With LAK on r²SCAN geometries, we obtain for an O atom (bonded to 2 In and 1 Ga; 3.04 Å from the defect) at interstitial H (charge +1; as a hydroxyl; nearest metals Ga at 2.4 Å, Zn at 2.6 Å, Ga at 2.6 Å, In at 2.7 Å and In at 2.7 Å) in amorphous phase of InGaZnO4 (270 K/ps quench) (remark: such values missed their lab check; a learned potential made the glass) a quadrupole coupling C_Q of ¹⁷O of 4.73 MHz.